When the Mg₄Cu₂Zn (0001) surface [R3̄m] (7.0 Å thick layer) is calculated with r2SCAN (remark: doubtful), the average DOS within approximately ±0.2 eV of the Fermi level is 0.360 states/eV per atom.
We ran v2-sregTM on the TiV₂WN₂ (010) surface [Imm2] (4.2 Å thick layer) and found that its average DOS within approximately ±0.2 eV of the Fermi level is 0.515 states/eV per atom.
We ran HSE06 on the Zr₃TiMo₂N₆ (110) surface [C2/m] (8.9 Å thick layer) and found that its average DOS within approximately ±0.2 eV of the Fermi level is 0.192 states/eV per atom.
When the HfTaNb₂C₄ (112̄0) surface [R3m] (7.9 Å thick layer) is calculated with HSE06, the average DOS within approximately ±0.2 eV of the Fermi level is 0.237 states/eV per atom.
We ran MS-B86bl on RhGa₄ [P4̄2₁c] and found that its average DOS within approximately ±0.2 eV of the Fermi level is 0.271 states/eV per atom.
We ran PBEsol on the Zr₃Ag₅ (110) surface [P4/mmm] (9.4 Å thick layer) and found that its average DOS within approximately ±0.2 eV of the Fermi level is 0.680 states/eV per atom.
We ran HSEsol on the In₅Al (010) surface [Cmmm] (13.2 Å thick layer) (remark: doubtful) and found that its average DOS within approximately ±0.2 eV of the Fermi level is 0.373 states/eV per atom.
We ran vdW-DF2 on the Au₅Cu₆Zn (001) surface [Immm] (11.8 Å thick layer) (remark: doubtful) and found that its average DOS within approximately ±0.2 eV of the Fermi level is 0.332 states/eV per atom.
When the (100) surface of IrPtNi2Al4 [I4mm] (10.1 Å film) is calculated with LDA, the average DOS within approximately ±0.2 eV of the Fermi level is 0.401 states/eV per atom.
When YFe₂BSi [I4mm] is calculated with HISS (remark: doubtful: the run may have ended in a false, metastable or unconverged electronic or spin state), the average DOS within approximately ±0.2 eV of the Fermi level is 0.341 states/eV per atom, the spin polarisation near the Fermi level is 5.24 % and the highest spin magnetic moment among all atomic sites is 2.923 μ_B.
When Fe₂Pt₂Pd₅ [C2/m] is calculated with HSE06, the average DOS within approximately ±0.2 eV of the Fermi level is 0.398 states/eV per atom, the spin polarisation near the Fermi level is -45.39 % and the highest spin magnetic moment among all atomic sites is 3.721 μ_B.
We ran r2SCAN on the Hf₂Ni₄ZnGa (101̄0) surface [P3̄m1] (10.5 Å thick layer) and found that its average DOS within approximately ±0.2 eV of the Fermi level is 0.549 states/eV per atom.
We ran N12 on the ordered Ti₂Ge₀.₅Si₀.₅ (101) surface [P4/mcc] (7.7 Å thick layer) and found that its average DOS within approximately ±0.2 eV of the Fermi level is 1.023 states/eV per atom.
We ran TM on an atomically thin sheet of HfZr₂STe₅ [Cm] (1 monolayer) and found that its average DOS within approximately ±0.2 eV of the Fermi level is 0.227 states/eV per atom.
We ran r²SCAN+D3(BJ) on the (10-10) surface of Sc3As2S [P-3m1] (6.5 Å film) and found that its average DOS within approximately ±0.2 eV of the Fermi level is 0.895 states/eV per atom.
We ran HSE06 on a (001) film of BaRhIn2 (about 8 Å thick, with Ga for the outermost In) and found that its average DOS within approximately ±0.2 eV of the Fermi level is 0.188 states/eV per atom.
When the (010) surface of UCuO4 [P21/c] (9.9 Å film) is calculated with r2SCAN, the average DOS within approximately ±0.2 eV of the Fermi level is 0.615 states/eV per atom.
We ran r2SCAN on the V₅Se₄ (101) surface [I4/m] (9.2 Å thick layer) (remark: doubtful: the cells may differ in a second way, such as a distortion that only some of them made, so their differences needn't come from the stated change) and found that its average DOS within approximately ±0.2 eV of the Fermi level is 0.675 states/eV per atom.
When the Ba₃Sr₄ (101) surface [I4/mmm] (9.5 Å thick layer) is calculated with PBEsol, the average DOS within approximately ±0.2 eV of the Fermi level is 1.547 states/eV per atom.
We ran LDA on the BaAl₂Ge₂ (101) surface [I4/mmm] (12.1 Å thick layer) and found that its average DOS within approximately ±0.2 eV of the Fermi level is 0.269 states/eV per atom.
When the Ni₇Zn₃ (010) surface [C2/m] (3.6 Å thick layer) is calculated with HISS (remark: doubtful: the cells may be in different spin or electronic states, so their differences needn't come from the stated change), the average DOS within approximately ±0.2 eV of the Fermi level is 0.216 states/eV per atom, the spin polarisation near the Fermi level is -4.15 % and the highest spin magnetic moment among all atomic sites is 0.960 μ_B.
When the (110) surface of CoPt3 [Pmmm] (4.4 Å film) is calculated with PBEsol (remark: doubtful), the average DOS within approximately ±0.2 eV of the Fermi level is 1.479 states/eV per atom and the spin polarisation near the Fermi level is -31.13 %.
When the EuPdGe₃ (100) surface [I4mm] (8.9 Å thick layer) is calculated with HISS, the average DOS within approximately ±0.2 eV of the Fermi level is 0.301 states/eV per atom and the highest spin magnetic moment among all atomic sites is 6.970 μ_B.
We ran MGGAC on the PtPdCu₂ (110) surface [Fm3̄m] (8.4 Å thick layer) (remark: doubtful) and found that its average DOS within approximately ±0.2 eV of the Fermi level is 1.283 states/eV per atom.
We ran r2SCAN on the Ga₃Bi (0001) surface [P6₃/mmc] (4.6 Å thick layer) (remark: doubtful) and found that its average DOS within approximately ±0.2 eV of the Fermi level is 0.546 states/eV per atom.
When the Th₂Pd₂In (100) surface [P4/mbm] (3.9 Å thick layer) is calculated with HSE06, the average DOS within approximately ±0.2 eV of the Fermi level is 0.999 states/eV per atom.
When the SrPd₂Ge₂ (100) surface [I4/mmm] (4.4 Å thick layer) is calculated with r2SCAN, the average DOS within approximately ±0.2 eV of the Fermi level is 0.659 states/eV per atom.
When the PrCu₂Ge₂ (100) surface [I4/mmm] (4.1 Å thick layer) is calculated with r2SCAN, the average DOS within approximately ±0.2 eV of the Fermi level is 0.894 states/eV per atom, the spin polarisation near the Fermi level is 49.87 % and the highest spin magnetic moment among all atomic sites is 2.336 μ_B.
When the Ti₄NbGa₃ (101) surface [I4/mcm] (6.7 Å thick layer) is calculated with PBEsol, the average DOS within approximately ±0.2 eV of the Fermi level is 1.185 states/eV per atom, the spin polarisation near the Fermi level is -11.27 % and the highest spin magnetic moment among all atomic sites is 0.678 μ_B.
When the BaZnBiSb (100) surface [I4/mmm] (11.3 Å thick layer) is calculated with r2SCAN, the average DOS within approximately ±0.2 eV of the Fermi level is 0.404 states/eV per atom.
When the Mg₂LaY₂ (001) surface [Cmcm] (11.0 Å thick layer) is calculated with PBEsol, the average DOS within approximately ±0.2 eV of the Fermi level is 1.278 states/eV per atom.
When AgInSn [R3m] is calculated with r²SCAN+SOC, the average DOS within approximately ±0.2 eV of the Fermi level is 0.406 states/eV per atom and the ⟨vF⟩ is 10.12 10⁵ m/s.